Calculated properties

Task: estimate the PBEsol+DMFT result for a neutral Mg-on-Ga antisite defect (8-fold site) in MgRu4FeGa2 in P4/mmm, No. 123 (cell size N_atoms = 32) (remark: not the ground state).
Answer: highest long-lived on-site d-electron moment in the paramagnetic (PM) phase 2.296 Bohr magnetons and highest instantaneous on-site magnetic moment of the d electrons 2.612 Bohr magnetons

Q: What does PBEsol+DMFT give for CoPd6Sb in P4/mmm, No. 123?
A: The highest long-lived on-site d-electron moment in the paramagnetic (PM) phase is 1.915 Bohr magnetons and the highest instantaneous on-site magnetic moment of the d electrons is 2.013 Bohr magnetons.

Task: estimate the PBEsol+DMFT result for Hg at the Ga position in LaRh3Ga2 in P6/mmm, No. 191 (with 16.7% mercury).
Answer: highest long-lived on-site d-electron moment in the paramagnetic (PM) phase 0.048 Bohr magnetons and highest instantaneous on-site magnetic moment of the d electrons 1.188 Bohr magnetons

Q: What does PBEsol+DMFT give for HfRu3C in R-3m, No. 166?
A: The highest long-lived on-site d-electron moment in the paramagnetic (PM) phase is 0.078 Bohr magnetons, the highest instantaneous on-site magnetic moment of the d electrons is 1.522 Bohr magnetons and the mass enhancement m*/m is 1.177.

Task: estimate the PBEsol+DMFT result for SrCuO4 in P-1, No. 2.
Answer: highest long-lived on-site d-electron moment in the paramagnetic (PM) phase 0.000 Bohr magnetons and highest instantaneous on-site magnetic moment of the d electrons 0.823 Bohr magnetons

Q: What does PBEsol+DMFT give for the (11-20) face of MoRuGe in P-6m2, No. 187 (4.2 Å thin film)?
A: The highest long-lived on-site d-electron moment in the paramagnetic (PM) phase is 0.193 Bohr magnetons, the highest instantaneous on-site magnetic moment of the d electrons is 1.824 Bohr magnetons and the mass enhancement m*/m is 1.164.

Q: What does PBEsol+DMFT give for the (001) face of MnPt3Cu in Cmcm, No. 63 (3.9 Å thin film) (remark: not the ground state)?
A: The highest long-lived on-site d-electron moment in the paramagnetic (PM) phase is 4.286 Bohr magnetons and the highest instantaneous on-site magnetic moment of the d electrons is 4.347 Bohr magnetons.

Q: What does PBEsol+DMFT give for Pb at the Mo position in B2 MoW (with 25% lead)?
A: The highest long-lived on-site d-electron moment in the paramagnetic (PM) phase is 0.086 Bohr magnetons and the highest instantaneous on-site magnetic moment of the d electrons is 1.706 Bohr magnetons.

Q: What does PBEsol+DMFT give for In at the Mg position in MgZrCo4 in F-43m, No. 216 (sublattice concentration 1/4)?
A: The highest long-lived on-site d-electron moment in the paramagnetic (PM) phase is 0.424 Bohr magnetons and the highest instantaneous on-site magnetic moment of the d electrons is 1.496 Bohr magnetons.

Task: estimate the PBEsol+DMFT result for the (10-11) face of RuCo6 in R-3, No. 148 (8.3 Å thin film).
Answer: highest long-lived on-site d-electron moment in the paramagnetic (PM) phase 1.516 Bohr magnetons, highest instantaneous on-site magnetic moment of the d electrons 1.859 Bohr magnetons and mass enhancement m*/m 2.970

Task: estimate the PBEsol+DMFT result for the (110) face of VCo3Ga2 in P4/mmm, No. 123 (5.7 Å thin film).
Answer: highest long-lived on-site d-electron moment in the paramagnetic (PM) phase 1.123 Bohr magnetons, highest instantaneous on-site magnetic moment of the d electrons 1.996 Bohr magnetons and mass enhancement m*/m 2.727

Q: What does PBEsol+DMFT give for the (001) surface of CoTi2S4 in C2/m (10.2 Å film)?
A: The highest long-lived on-site d-electron moment in the paramagnetic (PM) phase is 0.751 Bohr magnetons, the highest instantaneous on-site magnetic moment of the d electrons is 1.549 Bohr magnetons and the mass enhancement m*/m is 2.030.

Q: What does PBEsol+DMFT give for the (100) face of CrMnAl in I4mm, No. 107 (5.7 Å thin film) (remark: doubtful: the cell's symmetry or starting geometry may have kept it from a lower structure)?
A: The highest long-lived on-site d-electron moment in the paramagnetic (PM) phase is 1.244 Bohr magnetons and the highest instantaneous on-site magnetic moment of the d electrons is 2.349 Bohr magnetons.

Q: What does PBEsol+DMFT give for O at the N position (next to 3 Hf and 3 V) in HfV3Ga2N2 in P3m1, No. 156 (sublattice concentration 1/8)?
A: The highest long-lived on-site d-electron moment in the paramagnetic (PM) phase is 0.617 Bohr magnetons and the highest instantaneous on-site magnetic moment of the d electrons is 1.938 Bohr magnetons.

Q: What does PBEsol+DMFT give for a neutral Pt vacancy in CaPdPtGe2 in I-4m2 (25-atom cell)?
A: The highest long-lived on-site d-electron moment in the paramagnetic (PM) phase is 0.021 Bohr magnetons and the highest instantaneous on-site magnetic moment of the d electrons is 0.712 Bohr magnetons.

Task: estimate the PBEsol+DMFT result for NbCo4Ni in F-43m, No. 216.
Answer: highest long-lived on-site d-electron moment in the paramagnetic (PM) phase 0.517 Bohr magnetons and highest instantaneous on-site magnetic moment of the d electrons 1.756 Bohr magnetons

Task: estimate the PBEsol+DMFT result for NbAu4 in I4/mmm, No. 139.
Answer: highest long-lived on-site d-electron moment in the paramagnetic (PM) phase 0.126 Bohr magnetons, highest instantaneous on-site magnetic moment of the d electrons 1.765 Bohr magnetons and mass enhancement m*/m 1.080

Task: estimate the PBEsol+DMFT result for a neutral F vacancy in YRhF6 in R-3, No. 148 (cell size N_atoms = 32).
Answer: highest long-lived on-site d-electron moment in the paramagnetic (PM) phase 0.938 Bohr magnetons and highest instantaneous on-site magnetic moment of the d electrons 1.105 Bohr magnetons

Task: estimate the PBEsol+DMFT result for the (10-10) face of Sc3RuAl3Sn2 in P-62m, No. 189 (6.0 Å thin film).
Answer: highest long-lived on-site d-electron moment in the paramagnetic (PM) phase 0.054 Bohr magnetons, highest instantaneous on-site magnetic moment of the d electrons 1.433 Bohr magnetons and mass enhancement m*/m 1.011

Task: estimate the PBEsol+DMFT result for the (11-20) face of CsNiCl3-type rubidium cobalt trichloride (6.9 Å thin film).
Answer: highest long-lived on-site d-electron moment in the paramagnetic (PM) phase 2.890 Bohr magnetons and highest instantaneous on-site magnetic moment of the d electrons 2.909 Bohr magnetons

Q: What does PBEsol+DMFT give for Pt at the Ti position in L12 titanium trialuminide in Pm-3m, No. 221 (sublattice concentration 1/8)?
A: The highest long-lived on-site d-electron moment in the paramagnetic (PM) phase is 0.152 Bohr magnetons and the highest instantaneous on-site magnetic moment of the d electrons is 1.664 Bohr magnetons.

Task: estimate the PBEsol+DMFT result for P at the N position in epsilon-nickel nitride (with 25% phosphorus).
Answer: highest long-lived on-site d-electron moment in the paramagnetic (PM) phase 0.100 Bohr magnetons and highest instantaneous on-site magnetic moment of the d electrons 1.074 Bohr magnetons

Q: What does PBEsol+DMFT give for Zr at the Ti position (8-fold site) in Ti5Si3O in P6_3/mcm, No. 193 (with 5% zirconium)?
A: The highest long-lived on-site d-electron moment in the paramagnetic (PM) phase is 0.145 Bohr magnetons and the highest instantaneous on-site magnetic moment of the d electrons is 1.647 Bohr magnetons.

Task: estimate the PBEsol+DMFT result for TiTaW in P3m1, No. 156.
Answer: highest long-lived on-site d-electron moment in the paramagnetic (PM) phase 0.158 Bohr magnetons, highest instantaneous on-site magnetic moment of the d electrons 1.602 Bohr magnetons and mass enhancement m*/m 1.082

Q: What does PBEsol+DMFT give for Mn5FeGe3 in P6_3/mcm, No. 193?
A: The highest long-lived on-site d-electron moment in the paramagnetic (PM) phase is 2.317 Bohr magnetons and the highest instantaneous on-site magnetic moment of the d electrons is 2.833 Bohr magnetons.

Task: estimate the PBEsol+DMFT result for a neutral P vacancy (3-fold site) in CrNiP in P-62m, No. 189 (cell size N_atoms = 27).
Answer: highest long-lived on-site d-electron moment in the paramagnetic (PM) phase 2.147 Bohr magnetons and highest instantaneous on-site magnetic moment of the d electrons 2.836 Bohr magnetons

Q: What does PBEsol+DMFT give for Rb at the Tl position (8-fold site) in Tl3CoCl5 in I4/mcm, No. 140 (sublattice concentration 1/12)?
A: The highest long-lived on-site d-electron moment in the paramagnetic (PM) phase is 2.868 Bohr magnetons and the highest instantaneous on-site magnetic moment of the d electrons is 2.893 Bohr magnetons.

Task: estimate the PBEsol+DMFT result for MnGe2 in I4/mcm, No. 140.
Answer: highest long-lived on-site d-electron moment in the paramagnetic (PM) phase 1.485 Bohr magnetons and highest instantaneous on-site magnetic moment of the d electrons 2.376 Bohr magnetons

Task: estimate the PBEsol+DMFT result for Ru at the Ir position in IrCoNi2Al4 in R-3m, No. 166 (sublattice concentration 1/4).
Answer: highest long-lived on-site d-electron moment in the paramagnetic (PM) phase 0.422 Bohr magnetons and highest instantaneous on-site magnetic moment of the d electrons 1.355 Bohr magnetons

Task: estimate the PBEsol+DMFT result for VSnO2 in R-3m, No. 166.
Answer: highest long-lived on-site d-electron moment in the paramagnetic (PM) phase 1.978 Bohr magnetons and highest instantaneous on-site magnetic moment of the d electrons 2.192 Bohr magnetons

Q: What does PBEsol+DMFT give for VS2N3Br2 in P-1, No. 2?
A: The highest long-lived on-site d-electron moment in the paramagnetic (PM) phase is 0.000 Bohr magnetons and the highest instantaneous on-site magnetic moment of the d electrons is 1.609 Bohr magnetons.

Q: What does PBEsol+DMFT give for a neutral Si-on-Ru antisite defect in LiTaRuSi in F-43m, No. 216 (cell size N_atoms = 32)?
A: The highest long-lived on-site d-electron moment in the paramagnetic (PM) phase is 0.038 Bohr magnetons and the highest instantaneous on-site magnetic moment of the d electrons is 1.462 Bohr magnetons.